First-principles data

a hexagonal CdS(0001)A/rhombohedral Al₂O₃(0001) junction was studied in r²SCAN+rVV10, where its work per unit area to separate the interface into two free surfaces equals 1.08 J/m^2, its shortest interatomic distance across the interface equals 2.33 Å and its interfacial dipole energy equals -0.223 eV.
Within r²SCAN+rVV10, C2/m Ga2O3(100) on P42/ncm AuI(001) is found to have a work per unit area to separate the interface into two free surfaces of 0.297 J/m^2, a shortest interatomic distance across the interface of 3.32 Å and an interfacial dipole energy of 0.0942 eV.
a cubic ZnS(110)/La₂Zr₂O₇(110) junction was studied in r²SCAN+rVV10, where its work per unit area to separate the interface into two free surfaces equals 0.769 J/m^2, its shortest interatomic distance across the interface equals 1.97 Å and its interfacial dipole energy equals 1.63 eV.
Within r²SCAN+rVV10, Ibam SiS2(100) on F-43m CdTe(111)B is found to have a work per unit area to separate the interface into two free surfaces of 0.179 J/m^2, a shortest interatomic distance across the interface of 2.76 Å and an interfacial dipole energy of -0.760 eV.